r2SCAN + dilute-defect thermodynamics gives a Pd-on-Si antisite (Pd_Si) in hexagonal Pd2Si (space group P-62m) (Wyckoff site with 1 equivalent positions per conventional cell, point symmetry -62m) (remark: not checked against measurements; the crystal distorts easily, so it may depend on the cell) an effective (Arrhenius) formation energy at 300 °C (stoichiometric crystal) of 3.55 eV, an effective (Arrhenius) formation energy at 300 °C (0.2 at.% excess Pd) of 1.99 eV and an effective (Arrhenius) formation energy at 300 °C (0.2 at.% excess Si) of 4.48 eV.

r2SCAN + dilute-defect thermodynamics predicts that the Cu self-interstitial (Cu_i) in trigonal Cu2Al3 (space group P-3m1) (lowest-energy non-dumbbell interstitial found, in an open site) (remark: not checked against measurements) has an effective (Arrhenius) formation energy at 300 °C (stoichiometric crystal) of 0.41 eV, an effective (Arrhenius) formation energy at 300 °C (0.2 at.% excess Al) of 0.56 eV and an effective (Arrhenius) formation energy at 300 °C (0.2 at.% excess Cu) of 0.32 eV.

r2SCAN + dilute-defect thermodynamics gives the Ru self-interstitial (Ru_i) in cubic RuAl (space group Pm-3m) (Ru-Ru dumbbell on the Ru site, approximately along ⟨010⟩) (remark: not checked against measurements; uses lower magnetic states in which it wasn't relaxed) an effective (Arrhenius) formation energy at 300 °C (stoichiometric crystal) of 5.21 eV, an effective (Arrhenius) formation energy at 300 °C (0.2 at.% excess Al) of 5.69 eV and an effective (Arrhenius) formation energy at 300 °C (0.2 at.% excess Ru) of 4.73 eV.

r2SCAN + dilute-defect thermodynamics gives a Ta-on-Si antisite (Ta_Si) in hexagonal TaSi2 (space group P6222) (remark: not checked against measurements) an effective (Arrhenius) formation energy at 300 °C (stoichiometric crystal) of 3.39 eV, an effective (Arrhenius) formation energy at 300 °C (0.2 at.% excess Si) of 6.39 eV and an effective (Arrhenius) formation energy at 300 °C (0.2 at.% excess Ta) of 0.00 eV.

PBEsol + dilute-defect thermodynamics predicts that a missing Zr atom (v_Zr) in orthorhombic ZrAl (space group Cmcm) (remark: the same calculation in r2SCAN missed its lab check on diffusion in compounds) has an effective (Arrhenius) formation energy at 300 °C (stoichiometric crystal) of 2.97 eV, an effective (Arrhenius) formation energy at 300 °C (0.2 at.% excess Al) of 2.39 eV and an effective (Arrhenius) formation energy at 300 °C (0.2 at.% excess Zr) of 3.55 eV.

PBEsol + dilute-defect thermodynamics gives a Si-on-Mo antisite (Si_Mo) in cubic Mo3Si (space group Pm-3n) (remark: not checked against measurements) an effective (Arrhenius) formation energy at 300 °C (stoichiometric crystal) of 1.83 eV, an effective (Arrhenius) formation energy at 300 °C (0.2 at.% excess Mo) of 3.65 eV and an effective (Arrhenius) formation energy at 300 °C (0.2 at.% excess Si) of 0.00 eV.

r2SCAN + dilute-defect thermodynamics gives the Si self-interstitial (Si_i) in tetragonal Ta2Si (space group I4/mcm) (lowest-energy non-dumbbell interstitial found, in an open site) (remark: not checked against measurements) an effective (Arrhenius) formation energy at 300 °C (stoichiometric crystal) of 5.33 eV, an effective (Arrhenius) formation energy at 300 °C (0.2 at.% excess Si) of 3.52 eV and an effective (Arrhenius) formation energy at 300 °C (0.2 at.% excess Ta) of 7.76 eV.

PBEsol + dilute-defect thermodynamics gives Si vacancy in Hf2Si (space group I4/mcm) (remark: the same calculation in r2SCAN missed its lab check on diffusion in compounds) an effective (Arrhenius) formation energy at 300 °C (stoichiometric crystal) of 2.58 eV, an effective (Arrhenius) formation energy at 300 °C (0.2 at.% excess Hf) of 0.28 eV and an effective (Arrhenius) formation energy at 300 °C (0.2 at.% excess Si) of 4.30 eV.

PBEsol + dilute-defect thermodynamics gives Al substituting for Ni and paired with an Ni self-interstitial in orthorhombic Ni5Al3 (space group Cmmm) (energetically most favorable such geometry found, axes chosen so that a < b) (remark: not checked against measurements) an effective (Arrhenius) formation energy at 300 °C (stoichiometric crystal) of 3.94 eV, an effective (Arrhenius) formation energy at 300 °C (0.2 at.% excess Al) of 3.67 eV and an effective (Arrhenius) formation energy at 300 °C (0.2 at.% excess Ni) of 4.22 eV.

PBEsol + dilute-defect thermodynamics gives the Al self-interstitial (Al_i) in tetragonal Al3Ti (space group I4/mmm) (Al-Al split interstitial at an Al site, axis close to ⟨001⟩, Al3Ti-type (D0_22) structure) (remark: not checked against measurements) an effective (Arrhenius) formation energy at 300 °C (stoichiometric crystal) of 2.33 eV, an effective (Arrhenius) formation energy at 300 °C (0.2 at.% excess Al) of 2.01 eV and an effective (Arrhenius) formation energy at 300 °C (0.2 at.% excess Ti) of 2.65 eV.

r2SCAN + dilute-defect thermodynamics gives Ca substituting for Al and paired with an Al self-interstitial in cubic Al2Ca (space group Fd-3m) (most stable configuration found) (remark: not checked against measurements) an effective (Arrhenius) formation energy at 300 °C (stoichiometric crystal) of 4.36 eV, an effective (Arrhenius) formation energy at 300 °C (0.2 at.% excess Al) of 5.26 eV and an effective (Arrhenius) formation energy at 300 °C (0.2 at.% excess Ca) of 3.02 eV.

RPBE + dilute-defect thermodynamics predicts that Si substituting for Ni and paired with an Ni self-interstitial in orthorhombic Ni2Si (space group Pnma) (most stable configuration found) (remark: not checked against measurements) has an effective (Arrhenius) formation energy at 300 °C (stoichiometric crystal) of 3.83 eV, an effective (Arrhenius) formation energy at 300 °C (0.2 at.% excess Ni) of 4.37 eV and an effective (Arrhenius) formation energy at 300 °C (0.2 at.% excess Si) of 2.24 eV.